According to BEEF-vdW, Nb_Ge in Mg₂GeO₄ (Imma) (1/4 substitution) has a total spin magnetic moment of the cell of 0.925 μ_B and a largest local magnetic moment (spin contribution) of 0.678 μ_B.